DFT results

According to HSE06, the (010) surface of Li2Ba2ZrS5 (C2/m) (4.0 Å film) has a surface energy of 0.46 J/m².
At the PBEsol level, the (001) surface of Y3Se2S2 (C2/m) (13.6 Å film) shows a density of states within about 0.2 eV of the Fermi level of 0.257 states/eV per atom.
At the BEEF-vdW level, a Br_S center (site 1 of 7) in ordered NbMoS3.5Se0.5 (P3m1, No. 156) (1 in 21) shows a density of states within about 0.4 eV of the Fermi level of 0.347 states/eV per atom.
At the HSE06 level, a Zn_Au center in AuC2Na (P4/mmm, No. 123) (1 in 16) shows a computed widest gap near the Fermi level of 1.924 eV and a computed gap between filled and empty levels of 0.000 eV.
At the r²SCAN level, a S_Te center in PdSrTe (P63/mmc, No. 194) (1 in 18) shows a lattice constant a of 4.630 Å, a lattice constant c of 8.505 Å, a mean distance from the doped site to its 3 nearest neighbours of 2.479 Å and a change in volume per atom of -1.010 %.
According to MACE-MPA-0 (machine-learned potential), the (010) surface of Rb2In2As2O (C2/m) (8.6 Å film) has a surface energy of 0.40 J/m².
At the PBEsol level, a neutral S vacancy (site 5 of 6) in CdZn5S6 (Cm) (24-atom cell, from the pure elements) shows a formation energy of 3.22 eV.
At the r²SCAN level, a neutral Cu_Pt center (next to 8 Al, 1 Cu and 2 Pt) in Al9Cu2Pt4 (P-1, No. 2) (30-atom cell, from the pure elements) shows a formation energy of 2.19 eV.
At the PBEsol level, a Mn_Si center in wurtzite-stannite CdCu2S4Si (1 in 4) shows a substitution energy of 1.14 eV.
At the r²SCAN level, Cs4O4Rh (010) (C2/m, No. 12) (13.2 Å film) shows an ionization potential of 3.46 eV.
According to r2SCAN+SOC, a neutral B interstitial in Ba3Mg4Au4 (Immm) (33-atom cell) has a density of states within about 0.4 eV of the Fermi level of 0.524 states/eV per atom.
According to PBEsol, CaF6He2Zr (Fm-3m, No. 225) (remark: doubtful) has a mean electron effective mass of 2.78 electron masses.
According to HSE06, BaO8P2Ti (P-3, No. 147) has a median energy of the optical transitions of 11.86 eV.
According to r2SCAN+rVV10, a neutral V_La center in CaCoLa2O6 (R-3, No. 148) (30-atom cell, from the pure elements) (remark: doubtful: it includes the strain energy of another functional's geometry) has a formation energy of 11.50 eV.
According to EAM (force field), Fe3Pt2Ni (P4/mmm) has a volume of 12.2 Å³ per atom.
At the SCAN+rVV10 level, a neutral O_i center in Bi2La7N2Sb (I4/mmm, No. 139) (24-atom cell, from the pure elements) (remark: doubtful: it includes the strain energy of another functional's geometry) shows a formation energy of -4.53 eV.